Computed values

- reaction Rh(cod)(Cp)* → Rh(cyclo[CH2CH2CHCHCH2CHCHCH])(Cp)* + H* on Rh(211) precovered with 7.9 NH per nm², 1.78 nm² cell, cod: 1,5-cyclooctadiene: optB88-vdW//rev-vdW-DF2 (remark: the same calculation in rev-vdW-DF2 missed its lab check on clean surfaces' barriers; any barrier to entering the layer is left out) TS energy vs. gas-phase reactant 0.08 eV
- SiH4* → SiH3* + H* on Ru(0001) precovered with 11.8 F/nm², supercell area of 1.02 nm²: RPBE//rev-vdW-DF2 (remark: the barrier may be too high, as the path starts above the reactants' lowest state; the layer rearranges into a higher form than its reference, and a lower one may exist; a lower path, on which other bonds change too, may exist; the barrier may be too low, as DFT didn't follow the whole path; any barrier to entering the layer is left out) TS energy vs. gas-phase reactant 1.22 eV
- reaction Ti(C6H6)2* → Ti(C6H6)* + C6H6* on Si-terminated C54-TiSi2(111) precovered with 1.7 C6H6 per nm², supercell area of 1.82 nm²: r2SCAN+rVV10//rev-vdW-DF2 (remark: the same calculation in rev-vdW-DF2 missed its lab check on clean surfaces' barriers; the path may rise further; any barrier to entering the layer is left out; only an estimate, as no saddle converged) TS energy vs. gas-phase reactant -0.48 eV
- MoO2I2* → MoOI2* + O* on Mo(321) precovered with 5.4 I/nm², supercell area of 1.11 nm²: rev-vdW-DF2 (remark: this method missed its lab check on clean surfaces' barriers; the barrier may be far too high, as the path may not begin at the reactant's lowest pose) TS energy vs. gas-phase reactant -3.31 eV, difference in gas-referenced transition-state energy between the covered and clean surfaces (covered − clean) 3.56 eV
- reaction SiH2I2* → SiH2I* + I* on Si-terminated MnP-type RhSi(011) (axes b < a < c) precovered with 8.8 Cl per nm², supercell area of 1.58 nm²: optB88-vdW//rev-vdW-DF2 (remark: the same calculation in rev-vdW-DF2 missed its lab check on clean surfaces' barriers; a lower path may have been missed; any barrier to entering the layer is left out) TS energy vs. gas-phase reactant 0.30 eV
- reaction Ir(CH2CHCHCH2)(Cp)* → Ir(Cp)* + CH2CHCHCH2* on Ir(211) precovered with 7.7 O per nm², supercell area of 1.82 nm²: RPBE//rev-vdW-DF2 TS energy vs. gas-phase reactant 1.47 eV, difference in gas-referenced transition-state energy between the covered and clean surfaces (covered − clean) 3.16 eV
- dissociation of adsorbed Ni(CO)4 into adsorbed Ni(CO)3 and CO on the Ni/Si-terminated NiSi(111) surface already bearing 6.9 CO per nm², supercell area of 1.16 nm²: RPBE//rev-vdW-DF2 (remark: the surface itself rearranges; the layer rearranges into a higher form than its reference, and a lower one may exist) TS energy vs. gas-phase reactant 1.99 eV
- SiH3N(CH3)2* dissociating to SiH2N(CH3)2* + H* on Co/Si-terminated CoSi(100) at 3.2 Me-amd/nm², 1.56 nm² cell, Me-amd: N,N'-dimethylacetamidinate: r2SCAN+rVV10//rev-vdW-DF2 (remark: the same calculation in rev-vdW-DF2 missed its lab check on clean surfaces' barriers; the layer has a lower arrangement that the search missed; any barrier to entering the layer is left out; the slab's lower magnetic state isn't used) TS energy vs. gas-phase reactant -0.55 eV
- reaction Cu(Me-amd)* → Cu* + Me-amd* on Al-terminated θ-CuAl2(001) precovered with 2.7 CH3CH(CH2)CH3 per nm², 1.46 nm² cell, Me-amd: N,N'-dimethylacetamidinate: optB88-vdW//rev-vdW-DF2 (remark: the same calculation in rev-vdW-DF2 missed its lab check on clean surfaces' barriers; the saddle has no imaginary mode on a rigid slab; the surface itself rearranges; the search may have missed a lower arrangement of the layer) TS energy vs. gas-phase reactant -4.52 eV
- dissociation of adsorbed TaF5 into adsorbed TaF4 and adsorbed F on the Si-terminated (10-12) surface of TaSi2 precovered with 15.7 F per nm², supercell area of 1.53 nm²: rev-vdW-DF2 (remark: this method missed its lab check on clean surfaces' barriers; the layer has a lower arrangement that the search missed; the surface itself rearranges; counts from the reactant's rearranged layer; the search may have missed a lower arrangement of the layer; may include a further rebuilding of the surface; any barrier to entering the layer is left out) TS energy vs. gas-phase reactant -0.06 eV
- the reaction Ru(Me-amd)2(CO)2* → Ru(Me-amd)(CO)2* + Me-amd* on Al-terminated RuAl(100) precovered with 13.6 H per nm², 1.61 nm² cell, Me-amd: N,N'-dimethylacetamidinate: optB88-vdW//rev-vdW-DF2 (remark: the same calculation in rev-vdW-DF2 missed its lab check on clean surfaces' barriers; the barrier may be far too high, as the path may not begin at the reactant's lowest pose; any barrier to entering the layer is left out; DFT didn't follow the whole path) TS energy vs. gas-phase reactant -2.63 eV
- reaction SiH3N(CH3)2* → N(CH3)2* + SiH3* on Si-terminated IrSi(011) (axes b < a < c) precovered with 5.1 F per nm², supercell area of 1.57 nm²: RPBE//rev-vdW-DF2 (remark: the surface itself rearranges; any barrier to entering the layer is left out; only an estimate, as no saddle converged) TS energy vs. gas-phase reactant 1.10 eV
- Al(CH3)2Cl* → Al(CH3)2* + Cl* on Al/Ni-terminated NiAl(110) with 1.2 iPr-dad per nm², 1.64 nm² cell, iPr-dad: 1,4-diisopropyl-1,4-diazabutadiene: RPBE//rev-vdW-DF2 (remark: the saddle has no imaginary mode on a rigid slab) TS energy vs. gas-phase reactant 0.32 eV
- surface reaction SiH3CH3* → SiH2CH3* + H* over Si-terminated CoSi2(111) with a preadsorbed ethylcyclopentadienyl density of 3.4 per nm², supercell area of 1.49 nm²: RPBE//rev-vdW-DF2 (remark: the layer has a lower arrangement that the search missed; the barrier may be too high, as the path starts above the reactants' lowest state) TS energy vs. gas-phase reactant 2.24 eV
- the reaction WO2Cl2* → WOCl2* + O* on Si-terminated tetragonal WSi2(112) precovered with 14.5 Si per nm², 1.24 nm² cell: r2SCAN+rVV10//rev-vdW-DF2 (remark: the same calculation in rev-vdW-DF2 missed its lab check on clean surfaces' barriers; the saddle has no imaginary mode on a rigid slab; the search may have missed a lower arrangement of the layer; the saddle is mainly another motion than the bond's breaking) TS energy vs. gas-phase reactant -1.76 eV, difference in gas-referenced transition-state energy between the covered and clean surfaces (covered − clean) 0.40 eV
- Si2H6(ad) → 2 SiH3(ad) on Si-terminated Mo3Si(110), precovered with 5.9 I per nm², supercell area of 1.35 nm²: RPBE//rev-vdW-DF2 (remark: the layer rearranges into a higher form than its reference, and a lower one may exist) TS energy vs. gas-phase reactant 2.96 eV
- reaction Mo(N(CH3)2)4* → Mo(CH3NCH2)(N(CH3)2)3* + H* on Si-terminated tetragonal MoSi2(112) precovered with 4.8 H per nm², supercell area of 1.65 nm²: RPBE//rev-vdW-DF2 (remark: the surface itself rearranges; any barrier to entering the layer is left out) TS energy vs. gas-phase reactant 1.03 eV